First-principles data

* SrNi3O6 [P2/m]: r2SCAN density 4.84 g/cm³, cohesive energy 4.76 eV/atom
* tetragonal Am₃Ga₄Al₅ intermetallic [P4/mmm]: PBE density 7.99 g/cm³, cohesive energy 3.20 eV/atom, states at Fermi level 0.58 per eV per atom
* tetragonal zirconium iron cobalt silicide (Zr₂FeCo₃Si₄) [P-4m2]: r2SCAN volume 13.4 Å³ per atom
* hexagonal TmMn₆GaSn₅ intermetallic [P-6m2]: r2SCAN (remark: 4f moments left out) net moment 0.00 μB per atom